First-principles data

| formula | space group | case | method | remark | result |
|---|---|---|---|---|---|
| CrZrTe4 | P2/m | - | r²SCAN+rVV10 | - | exfoliation energy without dispersion correction 5.3 meV/Å² |
| LuIn17Al6O36 | No. 1 | - | r²SCAN | - | ρ 6.66 g/cm³; decomposition energy ΔE_d (compound minus competing phases) 32 meV per atom; crystal binding energy relative to isolated atoms 5.07 eV/atom |
| SnGe2As3 | P-3m1 | - | r²SCAN+rVV10 | with most of the surface rearranged | area-averaged γ of the equilibrium crystal shape (ECS) 0.443 J/m²; area fraction of the dominant facet family in the Wulff shape 74 %; Wulff shape flatness 1; elongation of the crystal's equilibrium form 1.57; degree of sphericity of the equilibrium crystal habit 0.87; formation energy ΔE_f for a 5 nm crystallite 0.140 eV/atom |
| Zr3O3N2 | No. 63 | Zr-site Cr (Cr_Zr) | r²SCAN, against HSE06's band edges | - | donor depth below E_c 2.69 eV; acceptor ionization energy 1.83 eV; energy separation between the deepest defect level and the nearest band edge 1.83 eV |
| In5P3Te3 | No. 25 | - | HSE | - | calculated minimum direct band gap 0.31 eV; calculated band gap including spin-orbit coupling 0.29 eV |
| MgZnO2 | No. 156 | gap: HSE06, wavelength: 589, thickness: 500 | r²SCAN | - | calculated Kane parameter E_p for the transition across the lowest direct bandgap 3.32 eV |
| AgAlTeS | Cc | (11-1) surface | r²SCAN | - | surface energy per unit area 0.41 J/m² |
| Li3BN2 | P42/mnm | - | r²SCAN+rVV10 | - | depth of the in-gap state of the self-trapped hole 1.13 eV; self-trapping energy E_ST of a hole 0.26 eV |
| Bi2MgTe4 | No. 166 | - | vdW-DF-cx | - | E_exfol 22.6 meV/Å²; ionisation energy of a free-standing layer 5.275 eV; net magnetic moment per unit area of a freestanding monolayer 0 μB per nm²; calculated offset of the lowest direct gap above the band gap E_g in a free-standing single layer 0.26 eV; calculated E_g(monolayer) − E_g(bulk) 0.60 eV |
| (100)-oriented PtSiSb surface | No. 61 | - | r²SCAN | - | surface energy per unit area 1.29 J/m² |
| magnesium zirconate | No. 161 | - | HSE | - | minimum direct CB1–CB2 splitting near the CBM (HSE06, up to 5 eV) 0.03 eV |
| Sr2ZnMoO6 | No. 14 | - | r²SCAN | - | heat of formation -2.59 eV/atom |
| (0001)-oriented Nb3VS6 surface | No. 182 | - | r²SCAN | - | E_ad (intact NH3, r2SCAN) -1.53 eV |
| ScMo | No. 221 | - | r²SCAN | - | magnetic moment 0.00 μ_B/atom |
| (11-20)-oriented Ni2Al surface | No. 164 | ISPIN = 1 | r²SCAN | - | surface energy per unit area 2.06 J/m² |
| V6CoGe | No. 200 | - | r²SCAN | - | cell volume per atom 12.8 Å^3/atom |